{"compound": "cubic AlSb", "system": "C-for-Al substitution, net charge +1 per defect, number density 1 x 10^20/cm^3, scattering by free charge carriers excluded", "method": "HSE06 (partly with r²SCAN force constants) + T-matrix and Boltzmann transport", "remark": "the same calculation in r2SCAN missed its lab check on dopants that give free carriers; the defect's scattering is probably a little low", "mode-averaged phonon-defect scattering rate at ν = 0.5 THz [ns⁻¹]": 0.023, "mode-averaged phonon-defect scattering rate at ν = 1 THz [ns⁻¹]": 0.54, "mode-averaged phonon-defect scattering rate at ν = 1.5 THz [ns⁻¹]": 7.8, "mode-averaged phonon-defect scattering rate at ν = 2 THz [ns⁻¹]": 46, "mode-averaged phonon-defect scattering rate at ν = 3 THz [ns⁻¹]": 87}
{"compound": "bixbyite In2O3", "system": "As in an interstitial position, net charge +3 per defect, number density 1 x 10^20/cm^3, scattering by free charge carriers excluded", "method": "r²SCAN + T-matrix and Boltzmann transport", "remark": "this method missed its lab check on dopants that give free carriers; the defect's scattering is probably a little low; rough, as an atom is too loosely held to be harmonic", "mode-averaged phonon-defect scattering rate at ν = 0.5 THz [ns⁻¹]": 12, "mode-averaged phonon-defect scattering rate at ν = 1 THz [ns⁻¹]": 410, "mode-averaged phonon-defect scattering rate at ν = 1.5 THz [ns⁻¹]": 110, "mode-averaged phonon-defect scattering rate at ν = 2 THz [ns⁻¹]": 130, "mode-averaged phonon-defect scattering rate at ν = 3 THz [ns⁻¹]": 150, "mode-averaged phonon-defect scattering rate at ν = 4 THz [ns⁻¹]": 140}
{"compound": "β-Ga2O3", "system": "Cr-for-Ga substitution, Ga(oct) site, charge-neutral, spin S = 3/2, N_def = 1×10²⁶ m⁻³", "method": "r²SCAN + T-matrix and Boltzmann transport", "remark": "this method missed its lab check; leaves out scattering by the defect's spin or reorientation; the longest shear waves are probably too slow", "mode-averaged phonon-defect scattering rate at ν = 1 THz [ns⁻¹]": 0.032}
{"compound": "diamond cubic Si", "space_group": "#227", "system": "Li in an interstitial position, net charge +1 per defect, number density 1 x 10^20/cm^3, scattering by free charge carriers excluded", "method": "PBEsol (partly with r²SCAN force constants) + T-matrix and Boltzmann transport", "remark": "the same calculation in r2SCAN missed its lab check on dopants that give free carriers", "mode-averaged phonon-defect scattering rate at ν = 1 THz [ns⁻¹]": 0.012, "mode-averaged phonon-defect scattering rate at ν = 1.5 THz [ns⁻¹]": 0.067, "mode-averaged phonon-defect scattering rate at ν = 2 THz [ns⁻¹]": 0.26, "mode-averaged phonon-defect scattering rate at ν = 3 THz [ns⁻¹]": 5.0, "mode-averaged phonon-defect scattering rate at ν = 4 THz [ns⁻¹]": 29, "mode-averaged phonon-defect scattering rate at ν = 6 THz [ns⁻¹]": 59}
{"compound": "rock-salt MgO", "system": "C in an interstitial position, neutral defect with 2 unpaired electrons, concentration 1 × 10²⁰ cm⁻³", "method": "r²SCAN + T-matrix and Boltzmann transport", "remark": "this method missed its lab check; leaves out scattering by the defect's spin or reorientation", "mode-averaged phonon-defect scattering rate at ν = 2 THz [ns⁻¹]": 7.5, "mode-averaged phonon-defect scattering rate at ν = 3 THz [ns⁻¹]": 54, "mode-averaged phonon-defect scattering rate at ν = 4 THz [ns⁻¹]": 190, "mode-averaged phonon-defect scattering rate at ν = 6 THz [ns⁻¹]": 180, "mode-averaged phonon-defect scattering rate at ν = 8 THz [ns⁻¹]": 220, "mode-averaged phonon-defect scattering rate at ν = 12 THz [ns⁻¹]": 210}
{"compound": "3C-SiC", "space_group": "F-43m", "system": "Bi on C's site, charge +1, no free-carrier scattering, 1e20 defects/cm³", "method": "PBEsol (partly with r²SCAN force constants) + T-matrix and Boltzmann transport", "remark": "the same calculation in r2SCAN missed its lab check on dopants that give free carriers; the defect's scattering is probably a little low", "mode-averaged phonon-defect scattering rate at ν = 2 THz [ns⁻¹]": 14, "mode-averaged phonon-defect scattering rate at ν = 3 THz [ns⁻¹]": 1100, "mode-averaged phonon-defect scattering rate at ν = 4 THz [ns⁻¹]": 75, "mode-averaged phonon-defect scattering rate at ν = 6 THz [ns⁻¹]": 53, "mode-averaged phonon-defect scattering rate at ν = 8 THz [ns⁻¹]": 140, "mode-averaged phonon-defect scattering rate at ν = 12 THz [ns⁻¹]": 130}
{"compound": "zinc-blende GaAs", "space_group": "F-43m", "system": "Zn on Ga's site, charge -1, no free-carrier scattering, 1e20 defects/cm³", "method": "PBEsol (partly with r²SCAN force constants) + T-matrix and Boltzmann transport", "remark": "the same calculation in r2SCAN missed its lab check on dopants that give free carriers; the defect's scattering is probably a little low; the change in the bonds probably reaches beyond the atoms calculated", "mode-averaged phonon-defect scattering rate at ν = 0.5 THz [ns⁻¹]": 0.0037, "mode-averaged phonon-defect scattering rate at ν = 1 THz [ns⁻¹]": 0.076, "mode-averaged phonon-defect scattering rate at ν = 1.5 THz [ns⁻¹]": 1.0, "mode-averaged phonon-defect scattering rate at ν = 2 THz [ns⁻¹]": 7.3, "mode-averaged phonon-defect scattering rate at ν = 3 THz [ns⁻¹]": 15, "mode-averaged phonon-defect scattering rate at ν = 4 THz [ns⁻¹]": 0.58}
{"compound": "Ga1 In1 O4 Zn1", "space_group": "#160", "system": "Na-for-Ga substitution, ordered model, q = -2, n_def = 1×10²⁰ cm⁻³, without phonon-carrier scattering", "method": "PBEsol (partly with r²SCAN force constants) + T-matrix and Boltzmann transport", "remark": "the same calculation in r2SCAN missed its lab check on dopants that give free carriers; the defect's scattering is probably a little low; the real, disordered material conducts heat much less well", "mode-averaged phonon-defect scattering rate at ν = 0.5 THz [ns⁻¹]": 0.029, "mode-averaged phonon-defect scattering rate at ν = 1 THz [ns⁻¹]": 0.44, "mode-averaged phonon-defect scattering rate at ν = 1.5 THz [ns⁻¹]": 2.3, "mode-averaged phonon-defect scattering rate at ν = 2 THz [ns⁻¹]": 28, "mode-averaged phonon-defect scattering rate at ν = 3 THz [ns⁻¹]": 38, "mode-averaged phonon-defect scattering rate at ν = 4 THz [ns⁻¹]": 51}